Formula	Symmetry	Case	Method	Near-Fermi-level density of states (DOS, window half-width ≈ 0.4 eV) [states/eV per atom]
MoCr3B4	Amm2	W substitutional on Cr (site 2 of 2), W doping level: 11.1%	PBEsol	0.622